Simulation summary

Ba2Y2O5 in C2/m, interstitial F by DFT-r2SCAN (remark: may include the filling of a band) -> binding energy of one added F atom 2.23 eV
V5SiC2 in I4/mcm, F interstitial by DFT (LDA) -> binding energy of one added F atom 0.67 eV, volume that one added F atom takes up 9.1 Å³, change of the cell's net moment with one F atom added 0.00 μB
Nb10Ge7 in P-31m, F interstitial by DFT-r2SCAN -> binding energy of one added F atom 1.46 eV, volume that one added F atom takes up 8.1 Å³, change of the cell's net moment with one F atom added 0.00 μB
γ-Ba4Ta2O9 in P6_3/m, F interstitial by DFT-r2SCAN (remark: with the framework broken) -> binding energy of one added F atom 1.89 eV
YZr2N3 in I4/mmm, F interstitial by DFT-r2SCAN -> binding energy of one added F atom 1.68 eV, volume that one added F atom takes up 12.4 Å³, change of the cell's net moment with one F atom added 0.00 μB
Ga2SiTe in I-42d, F interstitial by r2SCAN+rVV10 (remark: may include the filling of a band) -> binding energy of one added F atom 2.24 eV
TaW in Cmmm, F interstitial by DFT-r2SCAN -> binding energy of one added F atom -0.50 eV, volume that one added F atom takes up 11.2 Å³, change of the cell's net moment with one F atom added 0.00 μB
ZrNi2Si2 in I4/mmm, F interstitial by DFT-r2SCAN -> binding energy of one added F atom 0.03 eV, volume that one added F atom takes up 12.3 Å³, change of the cell's net moment with one F atom added 0.00 μB
ordered TiGe0.5Si1.5 in C222_1, F interstitial by DFT-r2SCAN -> binding energy of one added F atom 0.66 eV, volume that one added F atom takes up 15.1 Å³, change of the cell's net moment with one F atom added 0.00 μB
Pr3Th5As8 in R-3m, F interstitial by r2SCAN+rVV10 (remark: 4f moments left out) -> binding energy of one added F atom 3.98 eV, volume that one added F atom takes up 7.3 Å³, change of the cell's net moment with one F atom added 0.00 μB
Y3InN in Pm-3m, F interstitial by DFT-r2SCAN -> binding energy of one added F atom 4.04 eV, volume that one added F atom takes up 7.8 Å³, change of the cell's net moment with one F atom added 0.00 μB
Ba2ZnGa in P2_1/m, F interstitial by DFT-r2SCAN -> binding energy of one added F atom 5.56 eV, volume that one added F atom takes up 13.6 Å³, change of the cell's net moment with one F atom added -0.64 μB
inverse spinel Zn2SnO4 in Imma, F interstitial by DFT-r2SCAN (remark: may include the filling of a band) -> binding energy of one added F atom -0.31 eV
Nb2Be3Si in Fmmm, interstitial F by DFT-r2SCAN -> binding energy of one added F atom 0.56 eV, volume that one added F atom takes up 9.1 Å³, change of the cell's net moment with one F atom added 0.00 μB
Mo5B3 in I4/mcm, F interstitial by DFT-r2SCAN -> binding energy of one added F atom -1.02 eV, volume that one added F atom takes up 9.8 Å³, change of the cell's net moment with one F atom added 0.00 μB
Zr8CO3 in C2/m, F interstitial by DFT-r2SCAN -> binding energy of one added F atom 4.30 eV, volume that one added F atom takes up 7.3 Å³, change of the cell's net moment with one F atom added 0.00 μB